## C7H12ClO6P in P-1
r2SCAN+rVV10 results
E_f: -0.56 eV atom⁻¹

## Hf2TaB6 in P6/mmm
r2SCAN results
⟨V_Bader⟩(Hf): 11.1 Å^3
⟨V_Bader⟩(Ta): 12.0 Å^3
⟨V_Bader⟩(B): 8.7 Å^3

## CuSnAs2 in Pmn21
r2SCAN results
mean energy of the filled arsenic 4s states measured from the Fermi level: -10.93 eV
arsenic 4p occupation number per atom: 3.7
mean energy of the filled arsenic 4p states measured from the Fermi level: -3.03 eV

## RuNb6Ta in I4/mmm
r2SCAN results
bare intraband plasma frequency ħω_p: 6.19 eV
smallest eigenvalue of the unscreened plasma frequency tensor: 5.02 eV
lowest plasmon frequency: 11.60 eV
plasmonic quality factor −ε1/ε2 at 633 nm: 0.23
solar energy absorption of an opaque layer: 31 %
luminous transmittance T_lum for a 10 nm thin film: 15 %

## InAuY4O in Cmcm
r2SCAN results
indium 5p occupation number per atom: 2.7
mean energy of the filled indium 5p states measured from the Fermi level: -1.50 eV
oxygen 2p occupation number per atom: 4.9
mean energy of the filled oxygen 2p states measured from the Fermi level: -5.91 eV

## Am2O2Br in C2/m
r2SCAN results
elastic constant C44: 23.4 GPa
elastic constant C55: 15.0 GPa
elastic constant C66: 21.3 GPa
elastic constant C15: 8.8 GPa
elastic constant C25: 4.8 GPa
elastic constant C35: -2.6 GPa

## AgPuAsO in P4/nmm
r2SCAN results
magnetization M: 0.00 Bohr magnetons per atom

## iridium in P4_2/mnm
r2SCAN results
electronic density of states at the Fermi level N(EF): 1.20 per eV per atom

## Al3Pd2RhHf3 in P-62m
r2SCAN results
electronic density of states at the Fermi level N(EF): 0.59 per eV per atom

## NaKCsCl3 in P2_1/m
r2SCAN + spin-orbit coupling results
VB spin splitting: 0.00 meV
valence-band spin-splitting constant: 0.00 eV Å
spin splitting of the conduction band: 0.00 meV
spin-splitting strength α in the conduction band: 0.00 eV Å

## NaPbNpBr6 in P-31c
r2SCAN+rVV10 results
V/N: 34.2 A^3/atom

## Cs3ZnH5 in I4/mcm
r2SCAN shifted to the HSE06 gap results
direct absorption onset at α = 1 μm⁻¹: 3.90 eV
theoretical absorption onset relative to the band gap: 0.20 eV
direct absorption onset at α = 10 μm⁻¹: 4.99 eV
optical absorption coefficient for vertical transitions at a wavelength of 589 nm: 0.00 per μm
photovoltaic efficiency limit of a 0.5 μm film from direct optical transitions: 0.1 %

## Hg2SO4 in P2/c
r2SCAN+rVV10 shifted to the HSE06 gap results
direct absorption onset at α = 1 μm⁻¹: 4.18 eV
theoretical absorption onset relative to the band gap: 1.06 eV
direct absorption onset at α = 10 μm⁻¹: 4.44 eV
optical absorption coefficient for vertical transitions at a wavelength of 589 nm: 0.00 per μm
photovoltaic efficiency limit of a 0.5 μm film from direct optical transitions: 0.0 %

## BaMgPt2Sn in I-4m2
r2SCAN results
Ba 5d PDOS at EF (states/eV/Ba atom): 0.47
Pt 5d PDOS at EF (states/eV/Pt atom): 0.30
Sn 5s PDOS at EF (states/eV/Sn atom): 0.063
Sn 5p PDOS at EF (states/eV/Sn atom): 0.73

## Pt2YCa2 in P4/mbm
r2SCAN results
N(EF) including spin-orbit coupling: 0.64 per eV per atom
cohesive energy with SOC: 4.61 eV atom⁻¹

## Rh3Mg2Ge in P-3m1
r2SCAN results
theoretical band gap: 0.00 eV

## Mn2Co3Zn3 in Pmmm
r2SCAN results
magnetization M: 1.45 Bohr magnetons per atom

## ZnKAs in P6_3/mmc
r2SCAN+rVV10 shifted to the HSE06 gap results
refractive index perpendicular to the c axis at 589 nm: 3.36
index of refraction along c at a wavelength of 589 nm: 2.38

## silver sulphide in Ama2
r2SCAN results
effective mass of holes in the b direction: 0.34 m_0
hole effective mass along the c axis: 0.74 m_0
mh* along a: 3.3 m_0
expt.: Ag2S (β): hole mass = 0.23 m_e

## HgMg3 in P6_3/mmc
r2SCAN results
hyperbolic bandwidth: 0.00 eV
average interband contribution to Im(ε) in the 800–2500 nm range: 31

## PdRbHCl6 in P-1
r2SCAN+rVV10 shifted to the HSE06 gap results
long-wavelength limit of the optical refractive index n∞: 2.15
high-frequency dielectric constant: 4.63
refractive index n (λ = 589 nm): 2.51
long-wavelength birefringence: 0.197
optical anisotropy Δn (589 nm): 0.371
direct absorption onset at α = 1 μm⁻¹: 2.36 eV

## Al3Sr2O6F in P-1
r2SCAN results
nearest-neighbour Al–O distance: 1.74 Å
nearest-neighbour Sr–F distance: 2.40 Å
nearest-neighbour Sr–O distance: 2.50 Å

## oP10-chromium tetraboride
r2SCAN results
CIE 1976 lightness: 72
a* coordinate in CIELAB color space: 3
colour coordinate b*: -5
C*ab: 6

## Y2NiZn3 in Pmm2
r2SCAN results
imaginary part of the interband dielectric function at 3 eV: 5.5
imaginary part of the interband dielectric function at 5 eV: 7.6